Computed values

Sc₅PdGa₄ (P4/mmm, #123), (1 1 0) surface plane, 9.4 Å film
functional: r2SCAN+SOC
density of states within about 0.2 eV of the Fermi level: 0.751 states/eV per atom

In₃P₂As (C2, #5)
functional: DFT-PBEsol
remark: without LO-TO splitting
highest zone-center phonon frequency: 326 cm-1

Ir3CuAl4 (P4/mmm), (110) surface, 4.2 Å film
functional: MACE-MPA-0 (machine-learned potential)
surface energy: 1.79 J/m2

Ni₂PtF₈ (C2/m, #12), (0 0 1) surface plane, 4.2 Å film
functional: DFT-HSE06
remark: not the ground state
electron affinity: 4.92 eV

GaBiTe₂ (R3̄m, #166)
functional: DFT-PBEsol
formation energy: -0.20 eV/atom

La₂Rh₂Ga (Cmce, #64), (1 1 0) surface plane, 5.1 Å film
functional: DFT-r2SCAN
mean distance to the nearest neighbour: 2.494 Å
distance between the film's outermost nuclei: 4.063 Å
shortest distance between two atoms: 2.441 Å

Sc₅GeSe₅ (C2/m, #12)
functional: DFT-HSE06
remark: doubtful: it includes the strain energy of another functional's geometry
formation energy: -1.77 eV/atom

MnBiSe2Br (Pnma), (010) surface, 8.0 Å film
functional: HSEsol
remark: not the ground state; doubtful: it includes the strain energy of another functional's geometry
surface energy: 0.38 J/m2

Fe₃CoNi₆ (P2₁/m, #11), (0 1 0) surface plane, 6.0 Å film
functional: DFT-PBEsol
density of states within about 0.2 eV of the Fermi level: 1.043 states/eV per atom
spin polarisation near the Fermi level: -69.79 %
largest spin moment on one atom: 2.888 μB

BaCa₂MgSi₂O₈ (P3̄, #147), substitutional Fe on the Si site, 1 in 6
functional: DD-RSH-CAM
remark: doubtful: the run may have ended in a false, metastable or unconverged electronic or spin state
calculated widest gap near the Fermi level: 6.327 eV
calculated gap between filled and empty levels: 0.000 eV
largest spin moment on one atom: 3.910 μB

SrB₂C₂ (P4/mbm, #127), (1 0 0) surface plane, 5.4 Å film
functional: DFT-r2SCAN
ionization energy: 4.31 eV

RbTmO₂ (R3̄m, #166), (112̄0) surface plane, 3.4 Å film
functional: DFT-HSE06
largest spin moment on one atom: 1.955 μB

Ru₂CoAl₃ (P4/mmm, #123)
functional: DFT-PBEsol
density of states within about 0.4 eV of the Fermi level: 0.686 states/eV per atom

lithium azide (C2/m, #12), substitutional Mg on the Li site, 1 in 12
functional: DFT (LDA)
remark: doubtful
net spin moment of the cell: 0.005 μB
largest spin moment on one atom: 0.000 μB

CdIn₄Sb₄Se (Cm, #8), neutral antisite Sb on the In sublattice (site 4 of 4), 30-atom cell, from the pure elements
functional: DFT-PBEsol
formation energy: 1.46 eV

SrPtPdO₆ (P312, #149), (112̄0) surface plane, 5.2 Å film
functional: mBEEF
calculated band gap: 0.61 eV

anticotunnite lithium sulfide, (0 1 0) surface plane, 7.5 Å film
functional: DFT-HSE06
ionization energy: 5.37 eV

C15 TaV₂, substitutional Sc on the Ta site, 25% Sc
functional: WC+SOC
density of states within about 0.4 eV of the Fermi level: 1.494 states/eV per atom

PdPtSi2 (Pmn21)
functional: DFT-PBEsol
volume: 14.7 Å³/atom

Mg₇In₂Ga₂ (C2/m, #12), (1 0 0) surface plane, 10.3 Å film
functional: WC
work function: 3.35 eV

pentacopper silicide (P6̄2m, #189), neutral Cu vacancy (next to 10 Cu and 2 Si), 36-atom cell
functional: HISS
density of states within about 0.4 eV of the Fermi level: 0.244 states/eV per atom

Ba₂TaS₂Se₂ (I4/mmm, #139), (1 0 0) surface plane, 7.2 Å film
functional: rev-vdW-DF2
remark: doubtful: it includes the strain energy of another functional's geometry
surface energy: 0.73 J/m2

Ti₂WCo₃Al₂Ge (Pm, #6)
functional: DFT-HSE06
remark: doubtful: it includes the strain energy of another functional's geometry
formation energy: -0.09 eV/atom

NaAlP2Se6 (C2), sheet, 1 layer
functional: MACE-MPA-0+D3(BJ) (machine-learned potential)
formation energy: -0.47 eV/atom

LiNi2Cu9 (P-3m1)
functional: r2SCAN+rVV10
density of states within about 0.4 eV of the Fermi level: 0.409 states/eV per atom
energy of mixing from LiCu3 and NiCu3 in the Pm-3m structure: -17.92 meV/atom

Zr6AlAs2, (10-10) film, about 13 Å thick (on the ordered crystal's own axes), with Hf for the outermost Zr
functional: DFT-PBEsol
work function: 3.68 eV

SiN₂ (Pa3̄, #205), substitutional Cd on the Si site, 1 in 16
functional: r2SCAN+rVV10
substitution energy: 8.31 eV

ScPt₂Ag (I4/mmm, #139), neutral Pt vacancy, 32-atom cell, from the pure elements
functional: DFT-HSE06
remark: doubtful: it includes the strain energy of another functional's geometry
formation energy: 2.32 eV

BiIn3Te6, sheet
functional: HISS
ionization energy: 4.95 eV

ZnCdSn₂O₆ (R3, #146)
functional: DFT-PBEsol
remark: doubtful
mean electronic relative permittivity: 5.154
long-wavelength refractive index (mean over directions): 2.270

MgRh₄Ge₆ (I4̄2m, #121), (0 0 1) surface plane, 4.5 Å film
functional: r2SCAN+SOC
calculated band gap: 0.00 eV

AcAt₃ (P6₃/m, #176), (0001) surface plane, 4.9 Å film
functional: sX-LDA
electron affinity: 3.46 eV